Relaxed structures from a DFT study of Si on P's site at the P core of the 30° Shockley partial in AlP (F-43m)

They can include metastable forms and reference structures, such as a clean host or a free molecule. Learned potentials proposed many of the starting structures, and made any amorphous part.

The defect in the dipole's cell (Al288P287Si, charge +1), relaxed in r2SCAN:
576
Lattice="20.7067 -18.9869 0.9243 19.6401 18.9869 -0.847 0 0 15.4947" pbc="T T T"
P 12.068 9.079 -0.363
Al 14.32 9.86 -0.252
Al 27.742 9.877 -0.306
P 16.605 5.924 -0.198
P 23.322 5.914 -0.165
Al 18.843 6.704 -0.166
Al 25.544 6.71 -0.217
P 18.818 9.075 -0.184
P 25.52 9.071 -0.227
Al 21.055 9.861 -0.178
P 14.345 12.242 -0.234
Al 16.598 13.023 -0.16
Al 23.291 13.023 -0.175
P 21.161 2.753 -0.082
Al 23.381 3.548 -0.103
Al 16.668 3.555 -0.131
P 21.058 12.231 -0.148
P 16.658 15.4 -0.081
P 23.316 15.391 -0.105
Al 18.914 16.204 -0.055
Al 14.699 0.399 0.03
Al 21.282 0.386 0.04
P 12.549 -0.432 0.11
Al 25.945 -2.774 0.232
Al 12.534 -2.803 0.272
P 28.294 -6.713 0.375
Al 10.366 -6.075 0.436
P 10.391 -3.769 0.445
P 30.558 -3.483 0.375
Al 30.538 -5.892 0.464
P 8.104 -6.764 0.571
Al 5.9 -2.78 0.695
Al 32.833 -2.761 0.771
P 5.923 -0.403 0.812
Al 3.775 0.42 0.904
P 39.79 -0.406 1.007
P 33.032 -0.383 1.119
Al 37.58 0.399 1.058
P 4.083 2.78 1.154
Al 6.367 3.542 1.23
P 6.419 5.922 1.323
Al 33.344 3.641 1.401
P 33.36 5.989 1.446
Al 8.683 6.674 1.5
Si 9.246 -0.573 1.628
P 11.056 2.738 1.608
P 31.108 2.935 1.597
P 13.227 5.931 1.649
Al 28.881 6.769 1.6
P 28.874 9.118 1.615
Al 10.942 9.883 1.554
Al 13.276 3.558 1.721
P 26.673 5.932 1.714
Al 15.469 6.711 1.725
P 15.453 9.085 1.698
Al 24.398 9.853 1.719
P 24.389 12.213 1.746
P 17.801 2.759 1.829
P 24.508 2.755 1.839
Al 20.03 3.545 1.844
Al 26.712 3.569 1.776
P 19.967 5.913 1.78
Al 22.197 6.7 1.772
P 22.169 9.066 1.757
Al 17.698 9.865 1.75
P 17.712 12.239 1.779
Al 19.954 13.028 1.797
P 29.051 -0.412 1.949
P 20.003 15.401 1.875
Al 22.246 16.206 1.855
P 15.731 -0.396 2.028
P 22.429 -0.41 1.981
Al 11.375 0.388 1.986
Al 17.946 0.393 1.987
Al 24.641 0.39 1.96
Al 31.109 0.649 1.973
P 18.091 -16.216 2.11
Al 20.332 -15.415 2.078
P 20.33 -3.56 2.107
Al 15.845 -2.764 2.133
Al 22.561 -2.777 2.115
P 20.394 -13.043 2.16
Al 22.639 -12.257 2.171
Al 15.952 -12.224 2.216
P 15.946 -9.862 2.243
P 22.658 -9.882 2.201
Al 18.18 -9.079 2.201
Al 24.903 -9.101 2.245
P 18.154 -6.712 2.186
P 24.895 -6.723 2.22
Al 20.387 -5.929 2.172
P 13.63 -3.565 2.226
P 27.102 -3.56 2.204
Al 13.672 -5.932 2.264
Al 27.139 -5.94 2.289
Al 9.216 -2.888 2.31
Al 29.344 -2.766 2.256
P 29.409 -9.917 2.383
Al 11.472 -9.101 2.372
P 11.457 -6.749 2.403
P 31.668 -6.706 2.429
Al 6.975 -5.989 2.52
Al 33.929 -5.953 2.619
P 6.989 -3.647 2.578
Al 7.255 0.404 2.644
P 33.983 -3.571 2.695
Al 36.258 -2.793 2.787
P 2.739 -0.404 2.858
Al 0.534 0.402 2.907
P 36.461 -0.42 2.979
Al 34.274 0.397 3.044
P 7.519 2.745 3.166
P 34.407 2.771 3.299
Al 32.247 6.76 3.404
Al 9.815 3.449 3.467
Al 29.998 3.703 3.549
P 9.819 5.854 3.465
P 29.999 6.036 3.532
P 12.067 9.077 3.513
Al 12.063 6.684 3.563
P 25.528 9.081 3.647
Al 14.317 9.861 3.624
Al 27.753 9.885 3.567
P 14.339 12.244 3.644
P 14.414 2.755 3.697
P 27.839 2.773 3.708
Al 16.656 3.543 3.748
P 16.598 5.915 3.677
P 23.328 5.917 3.708
Al 18.838 6.701 3.71
Al 25.55 6.718 3.655
P 18.818 9.074 3.69
Al 21.056 9.864 3.696
P 21.067 12.236 3.725
Al 16.592 13.022 3.717
Al 23.303 13.032 3.696
P 21.166 2.755 3.79
Al 23.384 3.551 3.77
P 16.645 15.398 3.801
P 23.354 15.407 3.768
Al 18.899 16.2 3.822
P 19.098 -0.404 3.919
P 25.741 -0.415 3.928
Al 14.555 0.392 3.942
Al 21.309 0.389 3.909
Al 27.931 0.402 3.878
P 21.429 -16.212 4.01
Al 23.684 -15.418 4.022
Al 19.204 -2.771 4.036
Al 16.998 -15.409 4.062
P 17.046 -13.038 4.138
P 23.752 -13.043 4.111
Al 19.284 -12.246 4.104
P 19.293 -9.875 4.135
Al 21.533 -9.091 4.134
P 21.514 -6.719 4.117
Al 17.034 -5.928 4.125
Al 23.755 -5.94 4.144
P 16.982 -3.562 4.063
P 23.701 -3.568 4.072
Al 12.486 -2.768 4.15
Al 25.936 -2.78 4.111
P 12.319 -0.404 4.057
Al 26.005 -12.263 4.176
P 26.034 -9.882 4.195
Al 14.832 -9.082 4.192
P 14.808 -6.721 4.184
P 28.296 -6.709 4.249
P 30.569 -3.483 4.246
P 12.606 -9.881 4.278
Al 28.286 -9.103 4.297
Al 10.313 -5.92 4.331
Al 30.542 -5.893 4.337
P 10.264 -3.536 4.344
P 8.099 -6.745 4.444
Al 5.961 -2.789 4.541
Al 32.855 -2.782 4.629
P 6.191 -0.41 4.648
Al 3.95 0.394 4.768
P 39.743 -0.409 4.895
P 33.144 -0.42 4.973
Al 37.541 0.402 4.952
Al 31.085 0.65 4.96
P 4.111 2.767 5.024
Al 6.376 3.555 5.085
P 6.423 5.93 5.196
Al 33.357 3.64 5.259
P 33.364 5.988 5.322
P 31.13 2.918 5.449
Al 8.686 6.678 5.366
Al 10.942 9.886 5.427
P 10.982 2.68 5.501
P 13.203 5.895 5.525
Al 28.878 6.772 5.487
P 28.873 9.12 5.493
Al 13.242 3.513 5.601
Al 26.708 3.572 5.636
P 26.671 5.935 5.587
Al 15.453 6.69 5.598
Al 22.2 6.703 5.644
P 15.445 9.068 5.57
P 22.172 9.07 5.63
Al 17.692 9.855 5.623
Al 24.403 9.858 5.592
P 24.395 12.222 5.623
P 17.807 2.759 5.7
P 24.504 2.756 5.714
Al 20.035 3.547 5.716
P 19.97 5.915 5.652
P 17.711 12.231 5.65
Al 19.953 13.025 5.668
P 20.005 15.399 5.741
Al 22.245 16.209 5.716
P 15.759 -0.406 5.847
P 29.155 -0.375 5.807
Al 17.966 0.393 5.833
P 22.419 -0.411 5.869
Al 24.628 0.39 5.852
P 18.081 -16.214 5.987
Al 20.324 -15.413 5.955
P 20.39 -13.041 6.034
Al 22.634 -12.249 6.046
Al 20.387 -5.93 6.049
P 20.329 -3.561 5.987
Al 15.855 -2.773 5.99
Al 22.559 -2.778 5.992
Al 15.955 -12.224 6.09
P 15.947 -9.862 6.122
P 22.657 -9.876 6.074
Al 18.181 -9.08 6.077
Al 24.904 -9.095 6.122
P 18.154 -6.713 6.065
P 24.9 -6.717 6.094
Al 13.682 -5.945 6.123
P 13.641 -3.581 6.059
P 27.117 -3.548 6.075
Al 29.36 -2.74 6.12
Al 11.246 0.367 6.053
Al 11.474 -9.111 6.217
P 11.464 -6.761 6.213
Al 27.145 -5.931 6.163
P 29.41 -9.914 6.255
P 31.667 -6.703 6.304
Al 6.983 -5.986 6.4
Al 9.205 -2.9 6.393
Al 33.926 -5.947 6.498
P 6.978 -3.629 6.479
P 33.971 -3.561 6.584
Al 36.245 -2.784 6.669
P 2.756 -0.399 6.67
Al 0.548 0.404 6.743
Al 7.111 0.409 6.704
P 36.405 -0.406 6.876
Al 34.208 0.439 6.961
P 7.5 2.749 7.041
P 9.207 -0.588 7.075
P 34.396 2.795 7.181
P 9.81 5.863 7.339
Al 32.243 6.767 7.277
Al 9.8 3.469 7.364
Al 29.996 3.644 7.407
P 30.009 5.995 7.4
Al 12.059 6.683 7.437
P 12.066 9.075 7.385
Al 27.744 9.877 7.442
P 16.601 5.92 7.549
Al 25.545 6.712 7.531
P 25.521 9.074 7.521
Al 14.318 9.857 7.496
P 14.344 12.24 7.513
P 14.431 2.754 7.566
P 27.825 2.786 7.577
Al 23.382 3.55 7.645
Al 16.665 3.552 7.616
P 23.323 5.915 7.583
Al 18.84 6.702 7.582
P 18.817 9.073 7.564
Al 21.054 9.86 7.57
P 21.057 12.23 7.6
Al 16.597 13.021 7.588
Al 23.29 13.02 7.571
P 23.309 15.389 7.643
Al 27.987 0.434 7.713
P 21.163 2.753 7.666
P 16.656 15.398 7.667
Al 18.912 16.203 7.693
P 19.067 -0.402 7.801
P 25.788 -0.405 7.788
Al 14.696 0.398 7.786
Al 21.286 0.386 7.788
P 21.435 -16.211 7.877
Al 16.995 -15.406 7.941
Al 23.689 -15.417 7.886
P 16.968 -3.558 7.941
P 23.71 -3.563 7.945
Al 19.194 -2.769 7.911
P 12.534 -0.448 7.871
P 17.047 -13.037 8.013
P 23.753 -13.043 7.979
Al 19.284 -12.246 7.98
P 19.296 -9.875 8.009
Al 21.535 -9.09 8.01
P 21.52 -6.718 7.991
Al 17.026 -5.926 8.001
Al 23.759 -5.936 8.017
Al 12.56 -2.821 8.016
Al 25.946 -2.774 7.98
Al 26.007 -12.266 8.051
P 26.033 -9.885 8.07
Al 14.823 -9.079 8.067
P 14.797 -6.715 8.062
P 28.294 -6.711 8.123
P 30.557 -3.482 8.123
P 12.59 -9.863 8.153
Al 28.285 -9.105 8.171
Al 10.365 -6.077 8.191
Al 30.538 -5.891 8.212
P 10.399 -3.754 8.197
P 8.105 -6.76 8.317
Al 5.889 -2.795 8.427
Al 32.832 -2.761 8.518
P 5.931 -0.413 8.561
Al 3.774 0.424 8.663
P 39.786 -0.406 8.756
Al 37.576 0.4 8.806
P 33.031 -0.383 8.866
P 4.086 2.781 8.904
Al 6.369 3.542 8.975
Al 33.345 3.639 9.148
P 6.419 5.919 9.075
P 33.361 5.987 9.193
Al 8.682 6.674 9.248
P 31.108 2.934 9.344
Al 28.881 6.769 9.348
Al 10.941 9.882 9.301
P 9.252 -0.597 9.354
P 11.029 2.71 9.353
P 13.215 5.913 9.396
P 15.448 9.076 9.445
P 28.874 9.12 9.363
Al 13.268 3.538 9.469
Al 26.713 3.57 9.523
P 19.968 5.915 9.527
P 26.674 5.934 9.461
Al 15.462 6.7 9.473
Al 22.199 6.704 9.519
P 22.173 9.072 9.504
Al 17.694 9.86 9.498
Al 24.404 9.862 9.467
P 17.71 12.235 9.526
P 24.4 12.228 9.493
Al 19.953 13.026 9.545
P 17.8 2.759 9.576
P 24.509 2.756 9.587
Al 20.031 3.546 9.591
P 20.001 15.399 9.623
Al 22.242 16.204 9.606
P 22.432 -0.41 9.729
P 29.05 -0.413 9.697
Al 11.361 0.377 9.726
Al 17.949 0.393 9.734
Al 24.644 0.391 9.708
Al 31.108 0.648 9.72
Al 20.331 -15.415 9.827
P 15.731 -0.4 9.775
P 18.089 -16.215 9.858
P 20.392 -13.043 9.908
Al 22.637 -12.255 9.92
P 22.657 -9.881 9.949
Al 18.181 -9.08 9.948
P 18.156 -6.714 9.934
Al 20.389 -5.93 9.92
P 20.332 -3.561 9.855
Al 15.854 -2.768 9.88
Al 22.562 -2.777 9.863
Al 15.953 -12.225 9.963
P 15.948 -9.864 9.991
Al 24.902 -9.099 9.996
P 24.894 -6.722 9.969
Al 13.68 -5.94 10.012
Al 27.138 -5.94 10.038
P 13.64 -3.573 9.975
P 27.102 -3.56 9.952
Al 29.344 -2.766 10.003
P 29.408 -9.918 10.131
Al 11.474 -9.104 10.119
Al 9.232 -2.902 10.051
P 11.461 -6.75 10.15
P 31.667 -6.707 10.176
Al 6.988 -5.975 10.267
P 7 -3.614 10.317
Al 33.928 -5.954 10.366
P 33.981 -3.572 10.442
Al 7.238 0.387 10.376
Al 36.256 -2.794 10.535
P 2.732 -0.406 10.604
P 36.458 -0.42 10.726
Al 0.528 0.403 10.654
Al 34.271 0.397 10.792
P 7.545 2.711 10.897
P 34.406 2.771 11.047
Al 9.831 3.452 11.234
P 9.819 5.851 11.211
Al 32.248 6.757 11.15
Al 29.998 3.702 11.296
P 29.999 6.035 11.279
Al 12.064 6.681 11.313
P 12.066 9.074 11.26
Al 27.754 9.89 11.315
P 14.41 2.752 11.444
P 16.596 5.913 11.424
Al 25.55 6.721 11.402
P 18.818 9.073 11.437
P 25.529 9.085 11.394
Al 14.317 9.859 11.372
Al 21.057 9.864 11.444
P 14.338 12.242 11.39
Al 23.305 13.032 11.446
P 21.167 2.756 11.537
P 27.839 2.773 11.456
Al 16.655 3.541 11.494
Al 23.384 3.552 11.517
P 23.329 5.919 11.455
Al 18.837 6.7 11.457
P 21.069 12.237 11.472
Al 16.591 13.021 11.465
P 16.644 15.397 11.548
P 23.357 15.407 11.514
Al 27.931 0.402 11.625
Al 18.897 16.199 11.57
P 19.1 -0.404 11.664
P 25.742 -0.415 11.676
Al 14.542 0.389 11.678
Al 21.311 0.39 11.655
P 21.429 -16.211 11.758
Al 16.996 -15.409 11.81
Al 23.684 -15.418 11.773
P 16.983 -3.563 11.813
P 23.701 -3.567 11.821
Al 19.205 -2.772 11.784
P 12.291 -0.41 11.783
P 17.045 -13.038 11.886
P 23.751 -13.044 11.859
Al 26.005 -12.267 11.928
Al 19.283 -12.246 11.852
P 19.292 -9.875 11.883
P 26.034 -9.885 11.943
Al 14.833 -9.083 11.94
Al 21.532 -9.09 11.883
P 14.811 -6.722 11.934
P 21.514 -6.718 11.866
Al 17.036 -5.929 11.873
Al 23.754 -5.939 11.892
Al 12.492 -2.776 11.895
Al 25.936 -2.78 11.859
P 12.608 -9.884 12.023
Al 28.285 -9.104 12.046
P 28.295 -6.71 11.996
P 30.568 -3.484 11.994
Al 10.313 -5.917 12.071
Al 30.541 -5.894 12.084
P 10.263 -3.523 12.082
P 8.099 -6.737 12.192
Al 5.962 -2.787 12.303
Al 32.854 -2.782 12.376
P 6.2 -0.412 12.383
Al 3.949 0.392 12.506
P 39.737 -0.41 12.64
P 33.143 -0.42 12.721
Al 37.536 0.402 12.698
Al 31.085 0.65 12.708
P 4.117 2.763 12.769
Al 6.391 3.526 12.84
P 6.429 5.909 12.936
Al 33.357 3.64 13.007
P 33.363 5.989 13.07
Al 8.687 6.673 13.118
P 31.13 2.918 13.197
Al 28.878 6.773 13.234
P 28.873 9.121 13.239
Al 10.942 9.885 13.175
P 10.993 2.685 13.251
P 13.207 5.898 13.274
P 26.671 5.935 13.334
Al 15.455 6.692 13.347
P 15.447 9.07 13.317
Al 24.403 9.86 13.34
P 17.807 2.76 13.446
Al 13.247 3.517 13.355
Al 26.708 3.572 13.383
P 19.971 5.916 13.399
Al 22.201 6.704 13.391
P 22.173 9.071 13.377
Al 17.693 9.857 13.37
P 17.711 12.232 13.397
P 24.397 12.224 13.372
Al 19.954 13.025 13.415
P 24.504 2.756 13.461
Al 20.035 3.547 13.462
P 20.007 15.399 13.487
Al 22.249 16.208 13.466
P 15.755 -0.404 13.581
P 22.418 -0.41 13.616
P 29.154 -0.375 13.555
Al 17.963 0.394 13.573
Al 24.627 0.391 13.599
P 18.08 -16.214 13.734
Al 20.323 -15.412 13.702
P 20.328 -3.561 13.736
Al 15.848 -2.771 13.736
Al 22.558 -2.777 13.74
P 20.389 -13.041 13.781
Al 15.954 -12.223 13.838
Al 22.633 -12.249 13.794
P 22.657 -9.875 13.822
Al 18.18 -9.079 13.826
P 18.153 -6.712 13.815
P 24.9 -6.717 13.842
Al 20.386 -5.93 13.797
P 13.634 -3.575 13.812
P 27.117 -3.548 13.823
Al 11.223 0.361 13.797
P 15.946 -9.861 13.871
Al 24.904 -9.096 13.869
Al 13.679 -5.94 13.869
Al 27.145 -5.932 13.911
Al 29.36 -2.741 13.868
P 29.41 -9.918 14.002
Al 11.474 -9.111 13.958
P 11.464 -6.763 13.951
P 31.667 -6.704 14.051
Al 9.209 -2.868 14.147
Al 6.984 -5.976 14.155
Al 33.925 -5.947 14.246
P 6.984 -3.622 14.233
P 33.971 -3.561 14.331
Al 36.245 -2.784 14.416
P 2.752 -0.4 14.406
Al 0.546 0.404 14.484
Al 7.143 0.393 14.455
P 36.405 -0.406 14.624
Al 34.208 0.439 14.709
P 9.228 -0.579 14.766
P 7.51 2.742 14.797
P 34.396 2.796 14.929
Al 32.241 6.77 15.024
Al 9.813 3.465 15.124
P 9.814 5.863 15.087
P 30.008 5.995 15.147
Al 29.995 3.645 15.154
Al 12.061 6.687 15.186
P 14.438 2.76 15.315
P 27.824 2.786 15.324
P 19.061 -0.401 15.545
P 25.787 -0.405 15.536
Al 27.986 0.434 15.461
P 21.436 -16.212 15.622
Al 23.692 -15.419 15.633
Al 16.995 -15.406 15.689
P 23.754 -13.045 15.723
Al 19.284 -12.246 15.728
P 21.519 -6.718 15.739
Al 17.022 -5.923 15.748
P 16.962 -3.554 15.688
P 23.71 -3.563 15.692
Al 19.188 -2.768 15.658
P 17.046 -13.037 15.761
Al 26.011 -12.273 15.792
P 19.296 -9.875 15.757
P 26.035 -9.889 15.813
Al 14.821 -9.075 15.815
Al 21.535 -9.09 15.757
P 14.792 -6.711 15.81
Al 23.758 -5.936 15.764
P 12.587 -9.859 15.9
Al 28.286 -9.107 15.918
